Simulation summary

compound & symmetry & case & theory & remark & result \\
\hline
monoclinic barium carbonate & - & T/K = 300 & DFT (r2SCAN) & - & 90% quantile of the κ$_{L}$-weighted phonon frequency distribution 117 cm⁻¹ \\
melilite-type Ba$_{2}$ZnGe$_{2}$O$_{7}$ & - & p-type transport & r²SCAN + spin-orbit coupling & - & maximum PF/τ at room temperature 5.6 ×10¹⁰ W/(m K² s); maximum PF/τ at 600 K 11 ×10¹⁰ W/(m K² s); maximum PF/τ at 900 K 12 ×10¹⁰ W/(m K² s) \\
Fm-3m PbS(100)/P6$_{3}$/mmc MoSe$_{2}$(0001) heterostructure & - & - & r²SCAN+rVV10 with HSE06 band edges & this method missed its lab check & conduction band offset of PbS with respect to MoSe$_{2}$ -0.17 eV \\
ZrCrAl & #74 & - & r²SCAN + spin-orbit coupling & - & magnetic anisotropy constant K 0.19 MJ/m³; anisotropy energy E$_{ani}$ 0.063 meV per magnetic atom; μ₀H_K 2.2 T; hardness parameter κ 2.25; upper limit of the energy product 9 kJ/m³ \\
ThFe2Si2 & I4/mmm & - & r²SCAN + spin-orbit coupling & - & Fe orbital moment for magnetization along the c axis 0.076 μB \\
Hf$_{4}$AuZnN$_{2}$ & #187 & Mössbauer signal from 197Au nuclei & DFT (r2SCAN) & - & ΔE$_{Q}$(Au) -6.10 mm/s; Au-site V$_{zz}$ -57.5 ×10²¹ V/m²; η$_{Q}$(Au) 0.00 \\
Mg$_{5}$PtAg$_{4}$ & #123 & - & DFT (r2SCAN) & - & Pt-site V$_{zz}$ 2.16 ×10²¹ V/m²; η$_{Q}$(Pt) 0.00 \\
CrMnRuSi & #119 & - & DFT (r2SCAN) & - & worst-axis ρ$_{0λ}$ 19.4 ×10⁻¹⁶ Ω m²; current spin polarization -13 % \\
AgZnFeF6 & P-31c & - & r²SCAN + spin-orbit coupling & - & μ$_{orb}$ of Fe (spins ∥ [1 0 0.01]) 0.012 μB; μ$_{orb}$ of Fe (spins ∥ [−0.05 0 1]) 0.013 μB \\
Cs2MgPuBr6 & Fm-3m & - & r²SCAN+rVV10 shifted to the HSE06 gap & - & direct-transition absorption coefficient α(589 nm) 5.0 per μm; photovoltaic efficiency limit of a 0.5 μm film from direct optical transitions 28.6 % \\
Mg2Ir5SnSi2 & P4/mbm & - & DFT (r2SCAN) & - & luminous transmittance T$_{lum}$ for a 10 nm thin film 28 % \\
vertical SnS/Bi$_{2}$Te$_{2}$S heterostructure of monolayers & - & - & HSE06 with a spin-orbit shift & unreliable, as it has next to no gap & calculated bandgap of Bi$_{2}$Te$_{2}$S 0.576 eV; calculated bandgap of SnS 2.126 eV \\
K3AuSe2 & R-3c & - & r²SCAN+rVV10 & - & modulus of the gold nuclear quadrupole coupling e²Qq/h 719 MHz; frequency of the uppermost Au NQR line 360 MHz \\
Ba$_{2}$AgP$_{3}$ & #69 & - & r²SCAN+rVV10 & - & volume 26.3 Å³ per atom \\
Ag3AuF6 & P21/c & - & DFT (r2SCAN) & - & Au-site V$_{zz}$ -25.3 ×10²¹ V/m²; η$_{Q}$(Au) 0.08; modulus of the gold nuclear quadrupole coupling e²Qq/h 335 MHz; frequency of the uppermost Au NQR line 168 MHz \\
Cu(O$_{2}$)F$_{3}$ & #10 & - & r²SCAN+rVV10 shifted to the HSE06 gap & - & direct-transition absorption coefficient α(589 nm) 0.00 per μm \\
junction between PbHfO$_{3}$ and La$_{0.5}$Bi$_{0.5}$Al$_{0.25}$Lu$_{0.75}$O$_{3}$, coherently strained to (001)-oriented PbHfO$_{3}$ & - & - & a dielectric-dependent hybrid + spin-orbit coupling & - & valence band offset of PbHfO$_{3}$ with respect to La$_{0.5}$Bi$_{0.5}$Al$_{0.25}$Lu$_{0.75}$O$_{3}$ 0.077 eV \\
Ca$_{2}$Ir$_{2}$B & #71 & Mössbauer signal from 193Ir nuclei & DFT (r2SCAN) & - & ΔE$_{Q}$(Ir) 5.42 mm/s; Ir-site V$_{zz}$ 30.7 ×10²¹ V/m²; η$_{Q}$(Ir) 0.96 \\
Y$_{6}$Co$_{2}$Ru & #71 & - & DFT (r2SCAN) & - & Θ$_{CW}$ 132 K \\
Mg$_{4}$PtCu$_{2}$ & #166 & - & DFT (r2SCAN) & - & Pt-site V$_{zz}$ -2.37 ×10²¹ V/m²; η$_{Q}$(Pt) 0.00 \\
YRhPt & Imma & - & DFT (r2SCAN) & - & η$_{Q}$(Y) 0.06; Pt-site V$_{zz}$ -21.4 ×10²¹ V/m²; η$_{Q}$(Pt) 0.14 \\
Co$_{2}$Ni$_{5}$Ir$_{2}$ & #2 & - & DFT (r2SCAN) & - & modulus of the iridium nuclear quadrupole coupling e²Qq/h 33.8 MHz; frequency of the uppermost Ir NQR line 17.2 MHz \\
antifluorite Na2Se & Fm-3m & N on Se's site & hybrid DFT (HSE06) & - & trap level E$_{t}$ − E$_{v}$ (2+/3+) 0.09 eV; trap depth E$_{c}$ − E$_{t}$ (2+/3+) 2.95 eV \\
La$_{3}$Rh$_{2}$IrSn$_{3}$ & #189 & Mössbauer signal from 193Ir nuclei & DFT (r2SCAN) & - & ΔE$_{Q}$(Ir) -0.20 mm/s; Ir-site V$_{zz}$ -1.30 ×10²¹ V/m²; η$_{Q}$(Ir) 0.00 \\